{"formula": "RbLiMoO4", "sg": "Cc, #9", "case": "Pd substitutional on Li, 1 in every 4 substituted", "xc": "PBEsol", "substitution energy [eV]": 4.94}
{"formula": "Cd3HgSe4", "sg": "Pmn21, #31", "case": "Tl substitutional on Hg, 1 in every 4 substituted", "xc": "r2SCAN+rVV10", "remark": "doubtful: it includes the strain energy of another functional's geometry", "substitution energy [eV]": 0.46}
{"formula": "NiAg7", "sg": "Fm-3m, #225", "case": "Cd substitutional on Ag (next to 12 Ag), 1 in every 28 substituted", "xc": "HSE06", "remark": "doubtful: it includes the strain energy of another functional's geometry", "substitution energy [eV]": -0.25}
{"formula": "GaAl3P2As2", "sg": "P-4m2, #115", "case": "Ge substitutional on Al (next to 4 As), 1 in every 12 substituted", "xc": "PBEsol", "substitution energy [eV]": 1.57}
{"formula": "CuInGe2O6", "sg": "R3, #146", "case": "Pb substitutional on Cu, 1 in every 4 substituted", "xc": "LDA", "remark": "doubtful: it includes the strain energy of another functional's geometry", "substitution energy [eV]": 0.41}
{"formula": "Sc4IrBi2", "sg": "C2/c, #15", "case": "Pt substitutional on Ir, 1 in every 4 substituted", "xc": "HSE06", "substitution energy [eV]": -0.50}
{"formula": "double perovskite MgLa2ZrO6", "case": "Hf substitutional on Zr, 1 in every 4 substituted", "xc": "r2SCAN", "remark": "doubtful", "substitution energy [eV]": -0.30}
{"formula": "1T-HfTe2", "case": "Pd substitutional on Hf, 1 in every 9 substituted", "xc": "r2SCAN+rVV10", "substitution energy [eV]": 2.71}
{"formula": "AgCu2SbTe4", "sg": "I-42m, #121", "case": "Bi substitutional on Te, 1 in every 20 substituted", "xc": "GAM", "substitution energy [eV]": 0.82}
{"formula": "Ca4SmB3O10", "sg": "Cm, #8", "case": "Sr substitutional on Ca (site 1 of 2), 1 in every 8 substituted", "xc": "PBEsol", "substitution energy [eV]": 0.38}
{"formula": "PtAl5", "sg": "I4/mcm, #140", "case": "Co substitutional on Pt, 1 in every 4 substituted", "xc": "LDA", "remark": "doubtful: it includes the strain energy of another functional's geometry", "substitution energy [eV]": 0.94}
{"formula": "HfTaSnS6", "sg": "P3m1, #156", "case": "Se substitutional on S (site 3 of 6), 1 in every 24 substituted", "xc": "HSE06+D3(BJ)", "substitution energy [eV]": 0.41}
{"formula": "La3Al4Si6", "sg": "P-3m1", "case": "Ba substituting for La (6-fold site), 1 in 12", "xc": "PBEsol", "substitution energy [eV]": 0.84}
{"formula": "SrPdAg4", "sg": "F-43m", "case": "Y substituting for Sr, 1 in 4", "xc": "optB88-vdW", "substitution energy [eV]": -0.32}
{"formula": "PtCuAl", "sg": "P-3m1", "case": "Pd substituting for Pt, 1 in 12", "xc": "r2SCAN", "substitution energy [eV]": 0.36}
{"formula": "Li4Cl3Br", "sg": "Pm-3m, #221", "case": "Hg substitutional on Li (next to 6 Cl), 1 in every 16 substituted", "xc": "SCAN", "remark": "doubtful: it includes the strain energy of another functional's geometry", "substitution energy [eV]": 4.47}